Calculations on SiF4 on clean Mo(110) (coverage 0.89 per nm², reacted: split into SiF3 (on Mo) and F (on Mo), 1 Si-F bond opened) with rev-vdW-DF2 (remark: the same calculation in r2SCAN+rVV10 missed its lab check; other products may be lower) yield a reactive adsorption energy from the gas (negative if exothermic) of -1.20 eV.
With ωB97M-V//r2SCAN+rVV10, we obtain for O3 adsorbed on α-cristobalite SiO2(101) with 2.4 –OSi(CH3)3 and 2.4 –OH per nm² (coverage 0.61 per nm², reacted: CH3O3 (with CH3 from the surface, on Si), 1 O-O bond opened and 1 O-O bond formed) (remark: not checked against measurements; one of several forms of this termination; other products may be lower) a reactive adsorption energy from the gas (negative if exothermic) of -3.37 eV.
With r2SCAN+rVV10, we obtain for AsH3 on clean Rh(111) (coverage 1.01 per nm², reacted: split into As (on Rh) and 3 × H (on Rh), 3 As-H bonds opened) (remark: this method missed its lab check; other products may be lower) a reactive adsorption energy from the gas (negative if exothermic) of -4.48 eV.
With rev-vdW-DF2//r2SCAN+rVV10, we obtain for EtSH adsorbed on bare β-Ga2O3(010) (coverage 0.73 per nm², reacted: split into C2H5S (on Ga) and H (on O), 1 S-H bond opened) (remark: not checked against measurements; the surface is metastable, as it has a lower form; other products may be lower) a reactive adsorption energy from the gas (negative if exothermic) of -2.67 eV.
With vdW-DF2, we obtain for W(CO)6 adsorbed on the clean RuAl(110) surface (coverage 1.00 per nm², reacted: split into WC4O4 (on Al and Ru) and 2 × CO (on Ru), 2 W-C bonds opened) (remark: the same calculation in r2SCAN+rVV10 missed its lab check; other products may be lower) a reactive adsorption energy from the gas (negative if exothermic) of -2.44 eV.
Calculations on In(CH3)3/Ru(0001) (clean surface) (coverage 0.99 per nm², reacted: split into InCH3 (on Ru) and 2 × CH3 (on Ru), 2 In-C bonds opened) with rev-vdW-DF2 (remark: the same calculation in r2SCAN+rVV10 missed its lab check) yield a reactive adsorption energy from the gas (negative if exothermic) of -3.86 eV.
Calculations on B2H6 adsorbed on bare Ge(100), with buckled dimers (p(2×2)) (coverage 0.78 per nm², reacted: 1 of its B on 1 Ge, 1 of its H on 1 Ge, rearranged, and in the adsorbate 1 B-H bond opened) with r2SCAN+rVV10 (remark: this method missed its lab check; other products may be lower) yield a reactive adsorption energy from the gas (negative if exothermic) of -0.68 eV.
With HSE06-D3//r2SCAN+rVV10, we obtain for BuPO3H2 adsorbed on Si(100)-(2×1), with one Cl on each dimer atom (coverage 0.42 per nm², reacted: 1 of its O on 1 Si, Cl came loose from the slab, and in the surface 1 Si-Cl bond opened) (remark: not checked against measurements; other products may be lower) a reactive adsorption energy from the gas (negative if exothermic) of -0.96 eV.